Computed values

Crystal & System & Functional & Remark & Result \\
\hline
fluorinated monoclinic HfO2(001), with 7.6 bridging F per nm² & Si atom (bonded to 3 C and Cl) of intact adsorbed SiMe3Cl, coverage 0.95 per nm² & HSE06 ΔSCF on r2SCAN+rVV10 geometries & not checked against measurements; one of several forms of this termination; the surface is metastable, as it has a lower form; at best metastable, as a reacted form is lower & core-level Si 2p3/2 binding-energy shift (relative to Si bonded to 3 C and Cl in gaseous SiMe3Cl) 0.27 eV \\
clean anatase-TiO$_{2}$(101) slab & Si atom (in F3Si; bonded to 3 F, and to O of the surface) of reacted SiF4 (split into F3Si (on O and Ti) and F (on Ti)), areal coverage of 0.86 per square nanometer & r2SCAN ΔSCF on r2SCAN+rVV10 geometries & not checked against measurements; other products may be lower & core-level Si 2p3/2 binding-energy shift (relative to Si bonded to 4 F in gaseous SiF4) -2.42 eV; initial-state part of the Si 2p3/2 shift (relative to Si bonded to 4 F in gaseous SiF4) -0.48 eV; final-state (screening) part of the Si 2p3/2 shift (relative to Si bonded to 4 F in gaseous SiF4) -1.94 eV \\